crystal; symmetry; system; method; remark; result
Si dangling bond (backed by three O) with added OH near the interface of SiO2 on Si0.5Ge0.5(001) strained to Si; -; 3.2 angstroms inside the SiO₂ (amorphous) from interface 2; HISS; "one site in one model; shallow levels aren't counted; a lower structure may be missing"; charge state with the lowest formation energy at every Fermi level in the Si₀.₅Ge₀.₅ gap 0.00 e
titanium disilicide; Cmcm, orthorhombic; titanium-site palladium (PdTi); r2SCAN; not checked against measurements; Pd impurity formation energy, referenced to bulk Pd and bulk Ti 2.73 eV
pristine Cu(111); -; "surface Cu atom (bonded to 9 Cu, and to W of the adsorbate; 0.1 Å below the adsorbate-free surface's top heavy atom) beside reacted WO2Cl2 (split into ClO2W (on Cu) and Cl (on Cu)), adsorbate coverage of 1.14 per nm²"; r²SCAN+rVV10; other products may be lower; "shortest Cu–Cu bond length 2.45 Å; maximum Cu–Cu bond length 2.59 Å; Cu(surface)-W(adsorbate) bond distance 2.45 Å"
alpha-Al2O3; R-3c; La on Al's site next to Zr on Al's site, charge 0, spin 1/2, about C3 symmetry, nucleus: Zr with 6 O at 2.08 to 2.13 Å, part of the defect and with the most spin; DD-PBE0 on HSE06 geometries; not checked against measurements; ⁹¹Zr quadrupole coupling constant C_Q 7.27 MHz